First-principles data

Compound & Method & Remark & Thermochemical threshold energy at 0 K [eV] \\
\hline
gas-phase dissociative electron attachment e⁻ + GeHMeCl2 → GeMeCl2 + H⁻ & PBE0-D3(BJ)//ωB97X-D3(BJ) & not checked against measurements & 2.68 \\